DFT results

In the lab, bulk SiC (cubic, F-43m) shows a smallest direct gap of 6.0 eV (300 K). According to PBEsol, the (110) surface plane of 3C-silicon carbide (7.7 Å film, hydrogen-capped) has a computed smallest valence-to-conduction band gap at the same k-point of 2.077 eV.
At the PBE level, a (0001) film of Mg3Au (about 13 Å thick, with In for the outermost Mg) shows a computed energy gap of 0.00 eV.
According to optB88-vdW, a 2D sheet of hafnium trisulfide (space group #11) (2 layers) has a hole eff. mass (directional harmonic avg.) of 0.479 mₑ.
At the SevenNet-l3i5+D3(BJ) (machine-learned potential) level, the (001) surface plane of HfPdSi (space group #62) (11.3 Å film) shows a γ_surf of 2.64 J m⁻².
According to r2SCAN, a neutral Te vacancy (site 8 of 9) in a sheet of Bi2Sb4Te9 (30-atom cell) has a thickness t measured between outermost atomic centres of 7.493 Å, an average outward movement of the atoms coordinating the defect site of -0.112 Å and a maximum atomic displacement in the host lattice of 0.449 Å.
At the PBEsol level, the (112̄0) surface plane of TiNbInC (space group #187) (6.3 Å film) shows a work function Φ of 3.70 eV.
According to PBE, the (001) surface plane of TaNb₂C₃ (space group #71) (19.0 Å film) has a mean NN distance of 2.197 Å, a geometric slab thickness excluding atomic radii of 17.38 Å and a smallest interatomic separation of 2.089 Å.
According to HSE06, CdHgSeTe (space group #160) has a computed smallest valence-to-conduction band gap at the same k-point of 0.169 eV.
At the PBE+D3 level, a neutral O interstitial in InAlBAs3 (space group P3m1) (24-atom cell) shows a DOS near E_F (about ±0.4 eV) of 0.066 states/eV per atom.
According to r2SCAN, a neutral vacancy on the Pd sublattice (V_Pd) in PdPb₂ (space group #140) (24-atom cell, Pb-rich) has a defect formation energy of -0.01 eV.
According to PBEsol, the (11-20) surface of SrSnSe2 (space group R-3m) (6.6 Å film) has an E_vac − E_CBM of 3.58 eV.
In the lab, Te (trigonal, P3121) shows a bulk modulus of 22 GPa. According to rVV10, tellurium (space group #5) has a K_0 of 28 GPa.
At the Stillinger-Weber (force field) level, Cd₈TeS₃Se₄ (space group #160) shows a K_0 of 55 GPa.
At the r2SCAN level, the (010) surface of WGeSi (space group Fmm2) (7.0 Å film) shows a DOS near E_F (about ±0.2 eV) of 0.587 states/eV per atom.
At the AM05 level, SrPdPt (space group #74) (remark: doubtful: it includes the strain energy of another functional's geometry) shows a formation energy of -0.68 eV per atom.
According to PBEsol, a (101̄0)-oriented film of boron nitride (about 9 Å thick, with In for the outermost B) (remark: doubtful: the gap is so narrow that the bands may be crossed or inverted) has a computed smallest valence-to-conduction band gap at the same k-point of 0.220 eV.
At the PBEsol level, a neutral As vacancy in gray As (space group R-3m) (32-atom cell, from the pure elements) shows a defect formation energy of 1.55 eV.
At the r²SCAN+D3(BJ)-ATM level, Ag substituting for Zn (Ag_Zn) (site 3 of 3) in MgZn₂O₃ (space group #25) (12.5% Ag) shows a net spin magnetic moment per cell of 1 μB and a maximum spin magnetic moment on a single atom of 0.279 μB.
As measured, InSe (phase not stated) has a density of 5.55 g/cm³. According to PBE, NaCl-type indium monoselenide has a unit-cell parameter a of 5.921 Å, a theoretical density of 6.201 g/cm^3, a mean NN distance of 2.961 Å and a mean Se–neighbor distance (6 nearest neighbors) of 2.961 Å.
Experimentally, InP (F-43m) has a longitudinal speed of sound of 5.16 km/s, a transverse speed of sound of 3.08 km/s and a Debye temperature of 425 K (quoted as acoustic-phonon Debye temperature, approximate). According to GFN1-xTB (tight binding), zinc-blende indium phosphide has a polycrystalline longitudinal elastic wave velocity v_l of 4.670 km s⁻¹, a speed of sound (shear waves, polycrystal) of 2.261 km s⁻¹ and a Debye temperature from elastic constants of 253.2 K.
According to PET-MAD-S 1.6 (machine-learned potential), ordered AlP₀.₅As₀.₅ (space group #115) has a formation energy of -0.67 eV per atom.
At the PW91 level, Cs₂PdHgI₅Cl (space group #42) shows a m_e* of 0.42 mₑ.
At the PBEsol level, the (101̄0) surface plane of CoCu (space group #194) (6.4 Å film) (remark: doubtful: the average over energy may be far from the value at the Fermi level itself, and can even change the other way) shows a DOS near E_F (about ±0.2 eV) of 0.966 states/eV per atom and a spin polarization near the Fermi level of -66.17 %.
When undoped SiO2 (amorphous, fused silica) is measured, the band gap is 9.0 eV (298 K). At the HSE06@PBE level, a neutral vacancy on the O sublattice (V_O) (site 13 of 14) in silica (space group #8) (36-atom cell) shows a computed width of the largest electronic gap close to E_F of 6.618 eV and a computed energy gap between occupied and unoccupied states of 6.618 eV.